First-principles data

compound  space group  case  functional  remark  result
one Sc atom on unsupported monolayer h-BN with one missing N atom  -  -  rev-vdW-DF2 on r2SCAN+rVV10 geometries  not checked against measurements; a trap on the path costs more to leave  energy barrier for penetration through the sheet from above, measured from the landing site 2.80 eV; through-layer migration barrier for an atom landing on the lower face, relative to its landing site 2.81 eV
Mo(NH₂)Cl₄(a) + H(a) → Mo(NH₂)Cl₃(a) + HCl(a) step on a β-Mo₂N(001) slab with both Mo and N in the terminating layer  -  -  rev-vdW-DF2  this method missed its lab check; only an estimate, as no saddle converged  activation energy relative to the separately adsorbed reactants 1.72 eV
organosilicate glass (SiCOH) with two methyl groups to three Si (modelled as Si27C18O45H54)  -  one H2O molecule, at one cell's lowest site, centred 2.63 Å from the nearest atom of the undisturbed glass, closest contact H to O 2.05 Å, at rest  r2SCAN+rVV10  the glass is a bond-switching model  harmonic vibrational frequency of the guest's highest mode with the glass atoms frozen 3770 cm⁻¹; 2nd highest harmonic eigenfrequency of the guest with the glass immobilised 3690 cm⁻¹; harmonic vibrational frequency of the guest's 3rd highest mode with the glass atoms frozen 1640 cm⁻¹; ω_harm of the guest (4th highest mode, fixed host) 480 cm⁻¹; ω_harm of the guest (5th highest mode, fixed host) 440 cm⁻¹; ω_harm of the guest (6th highest mode, fixed host) 350 cm⁻¹
o-hafnia  No. 29  vacant O site, charge +1, spin 1/2, on the O site with 3 Hf at a mean 2.10 Å, about C1 symmetry, nucleus: Hf with 7 O at 2.04 to 2.26 Å, 6.47 Å from the atom with the most spin  PBEsol on HSE06 geometries  the electron may be partly the host's own  integrated spin magnetization in the atom's Voronoi volume 0.005 electrons
gas-phase dissociative ionization e⁻ + SnH(OMe)3 → Sn(OMe)3⁺ + H + 2 e⁻  -  -  PBE0-D3(BJ)//ωB97X-D3(BJ)  not checked against measurements  minimum energy thermochemically required for the reaction at 0 K 10.45 eV
W  Im-3m  free-standing 0.45 nm thick (110) film, 2 atomic layers, 300 K, current along [1-1-1]  PBEsol + non-self-consistent spin-orbit coupling on rescaled r2SCAN geometries  not checked against measurements  ballistic conductance per unit width 7.86 G₀/nm; ballistic conductance per unit area 1.36 ×10¹⁵ S/m²; ratio of ballistic conductance per cross-sectional area to that of the bulk 1.57; CRTA conductivity divided by the bulk value at identical τ 1.10
amorphous InGaZnO4 (cooled at 270 K/ps)  -  O atom (bonded to 2 Ga and 2 Zn at 1.85 to 2.08 Å), defect-free, quenched sample 8  HSE06 on r2SCAN geometries  such values missed their lab check; a learned potential made the glass  ¹⁷O C_Q -3.07 MHz
amorphous InGaZnO_x (In/Ga/Zn molar ratio 1/3/6)  -  Zn atom (bonded to 5 O; 2.65 Å from the defect) at an O vacancy holding one H (charge +1; as H on metal; the missing O was bonded to 1 Ga and 2 Zn; nearest metals Ga at 1.8 Å, Zn at 1.9 Å, Zn at 2.3 Å, Zn at 2.6 Å and Ga at 3.3 Å)  LAK on r2SCAN geometries  such values missed their lab check; a learned potential made the glass  ⁶⁷Zn quadrupolar coupling constant C_Q 24.2 MHz